Formula	Space group	Case	Functional	Remark	Result
Mg1 Rh1 Si2	Cmcm	neutral Rh_Si defect, 32-atom cell, from the pure elements	TM	doubtful: it includes the strain energy of another functional's geometry	formation energy 0.42 eV
BaNb5O8	P4/m	-	r2SCAN	-	N(E) within ~0.4 eV of EF 0.167 states/eV per atom